DFT results

Q: What does transition-state theory on r²SCAN+rVV10 give for one CO molecule in TiSi₂O₆ (amorphous) (at one cell's bottleneck, in a ring of 1 Ti, 7 Si and 8 O atoms, centred 1.7 Å from the nearest atom of the undisturbed glass, closest contact O to O 2.58 Å) (remark: not checked against measurements; a learned potential made the glass; uncertain by an order of magnitude or more; a real film may be far more permeable)?
A: The log10 permeability coefficient (mol m⁻¹ s⁻¹ Pa⁻¹) for that cell at 25 °C, dilute gas is -30.9, the log10 permeability coefficient (mol m⁻¹ s⁻¹ Pa⁻¹) for that cell at 200 °C, dilute gas is -25.3, the log10 permeability coefficient (mol m⁻¹ s⁻¹ Pa⁻¹) for that cell at 400 °C, dilute gas is -22.4 and the log10 permeability coefficient (mol m⁻¹ s⁻¹ Pa⁻¹) for that cell at 900 °C, dilute gas is -19.3.

Task: estimate the transition-state theory on r²SCAN+rVV10 result for one N2 molecule in a-SiO_x with x = 1.75 (simulation cell: Si₄₀O₇₀) (remark: not checked against measurements; the glass is a bond-switching model; uncertain by an order of magnitude or more; a real film may be far more permeable).
Answer: lg P at 25 °C (permeability P in mol/(m·s·Pa), dilute permeant, median over 5 cells) -32.7, lg P at 200 °C (permeability P in mol/(m·s·Pa), dilute permeant, median over 5 cells) -26.2, lg P at 400 °C (permeability P in mol/(m·s·Pa), dilute permeant, median over 5 cells) -22.9 and lg P at 900 °C (permeability P in mol/(m·s·Pa), dilute permeant, median over 5 cells) -19.4